Q: What does r2SCAN+rVV10 give for the band of the umbrella of CH3 bonded to Mo (one mode per cell) at the reacting site after the step O-MoCl4* + AlMe3 → O-MoMeCl3* + AlMe2Cl (earlier: MoCl5 binds at O-H and loses Cl as HCl) on α-cristobalite SiO2(101) surface with 4.9 single silanol groups per nm² (lateral cell size 1.6 nm²) (remark: such values missed their lab check in r2SCAN+rVV10; the product may have lower forms)?
A: The ω_harm is 1182 1/cm and the vibrational wavenumber in the harmonic approximation with hydrogen exchanged for deuterium is 915 1/cm.